Calculated properties

1. Ni16Si7Y6 in Fm-3m, No. 225: GGA-PBE a 11.75 Å
2. BN in Fmm2: GW (G₀W₀@PBE) theoretical energy gap 4.99 eV [experiment: BN (phase not stated): band gap 6.4 eV (300 K, indirect)]
3. Re2SnTe8W in Pm, No. 6, at 6 GPa: PBE+D3(BJ) maximum first-shell Sn–neighbour separation r_max 3.324 Å, dilatation ΔV/V -9.691 %
4. HfO2 in P42/nmc, No. 137, -2% biaxial strain in the (001) plane: MACE-MPA-0 (machine-learned potential) elastic strain energy 16.92 meV/atom, average in-plane stress (σxx + σyy)/2 (tensile > 0) -12.44 GPa